formula	space group	functional	direct absorption onset at α = 1 μm⁻¹ [eV]	computed energy difference ΔE (absorption onset minus band gap) [eV]	direct absorption onset at α = 10 μm⁻¹ [eV]	direct absorption coefficient at 589 nm [per μm]	photovoltaic efficiency limit of a 0.5 μm film from direct optical transitions [%]
ZrLi₂Cl₆	P3̄1c	r2SCAN+rVV10 shifted to the HSE06 gap	4.94	0.11	5.10	0.00	0.0
U₂K₂O₇	P2₁/c	r2SCAN shifted to the HSE06 gap	3.85	0.24	4.22	0.00	0.3
AlFeBi₂O₆	R3	r2SCAN+U shifted to the HSE06 gap	3.53	0.14	3.66	0.00	1.1
green phase CuLu₂BaO₅	-	r2SCAN shifted to the HSE06 gap	3.75	0.04	3.79	0.00	0.4
NaPbYF6	P42nm	r2SCAN shifted to the HSE06 gap with spin–orbit coupling	6.04	0.00	6.05	0.00	0.0
AgFeGe2O6	C2/c	r2SCAN+U shifted to the HSE06 gap	3.57	0.07	4.54	0.00	1.0
C₁₆H₁₄CuO₆	P2₁/c	r2SCAN+rVV10 shifted to the HSE06 gap	3.55	0.04	4.84	0.00	0.6
LaPb₆O₇Br	Cmcm	r2SCAN+rVV10 shifted to the HSE06 gap	3.04	0.36	3.54	0.00	3.7
K3NO4	Pnma	r2SCAN shifted to the HSE06 gap	6.37	0.74	6.98	0.00	0.0
RbCaSbBr6	P312	r2SCAN+rVV10 shifted to the HSE06 gap	3.73	0.00	3.88	0.00	0.4
PbBa₂B₆O₁₂	R3̄c	r2SCAN shifted to the HSE06 gap with spin–orbit coupling	5.18	0.16	5.18	0.00	0.0
ordered Zr₀.₅Ti₀.₅O₂	I4₁/a	r2SCAN shifted to the HSE06 gap	5.02	0.14	5.26	0.00	0.0